With r2SCAN meta-GGA, we obtain for Eu(OH)F [C2/m] an electron eff. mass (2° off the (100) normal) of 1.0 m_e, an electron effective mass me* at 2° from c of 1.0 m_e and an electron m* (∥ b) of 1.1 m_e.